{"compound": "single Mg adatom at a type-A step edge (square microfacet) of Hf(0001)", "method": "r2SCAN+rVV10", "remark": "this method missed its lab check on barriers; the slab's magnetism may be an artefact", "energy barrier for hops parallel to the step, at its lower edge [eV]": 0.265, "E_hop for descent over the step (from the upper edge) [eV]": 0.702, "descent saddle-point energy for the exchange mechanism, relative to the upper-edge adsorption site [eV]": 1.262}
{"compound": "a single Ir adatom at a close-packed step of Au(100)", "method": "r2SCAN+rVV10", "remark": "this method missed its lab check on barriers; the adatom is metastable, as it's lower once it enters or rearranges the surface; it may sink or react before it hops; a lower route may have been missed; functionals disagree on its spin", "energy barrier for hops parallel to the step, at its lower edge [eV]": 0.757}